Simulation summary

CH2C(O)CHCCH on the Al-terminated (100) surface of NiAl
functional: rev-vdW-DF2
closest C(ads)–Al(surf) contact: 2.03 angstrom
closest O(ads)–Al(surf) contact: 1.88 angstrom
largest C-C bond length inside the adsorbate: 1.45 angstrom
internal C-O bond length of the adsorbate: 1.34 angstrom

CCHCHCC adsorbed on Al/Ru-terminated RuAl(110)
functional: rev-vdW-DF2
closest C(ads)–Al(surf) contact: 1.98 angstrom
closest C(ads)–Ru(surf) contact: 1.96 angstrom
largest C-C bond length inside the adsorbate: 1.45 angstrom
internal C-H bond length of the adsorbate: 1.09 angstrom

CH3/Al-terminated Al3Ta(110) with an C precoverage of 9.3 nm⁻², 1.4 nm² cell
functional: rev-vdW-DF2
remark: the surface itself rearranges; the layer rearranges into a lower form than its reference; the layer has a lower arrangement that the search missed; the search may have missed a lower arrangement of the layer; may include a further rebuilding of the surface
closest C(ads)–Al(surf) contact: 1.99 angstrom
maximum C-H bond length within the adsorbate: 1.11 angstrom